Simulation summary

r2SCAN+D3(BJ) run on rhombohedral ordered AlAs₀.₅Sb₀.₅ (R3m), uniaxial strain ∥ [0001]: +3% finished: theoretical smallest direct gap = 0.811 eV
HSE run on In5P3AsSb (Cm) finished: theoretical smallest direct gap = 0.593 eV